Computed values

Crystal & Symmetry & System & Method & Atomic volume [Å3/atom] \\
\hline
trigonal C4Pb3Si5 & P3m1 & at 12 GPa & SevenNet-l3i5 (machine-learned potential) & 16 \\
trigonal B3Ga2InN6 & P3m1 & - & PBE & 9 \\